Computed values

Si(100)(2×1)-F, one F atop each dimer atom, etch step (*Si)2(*SiF)SiF + HF(g) → (*Si)2SiF2 + *SiHF (HF breaking the Si-Si dimer bond), 1.18 nm² surface cell / RPBE//r2SCAN+rVV10 (remark: not checked against measurements) / pre-reaction adsorption energy, negative for a bound state: 0.07 eV / energy change from the separated reactants to the product: -0.91 eV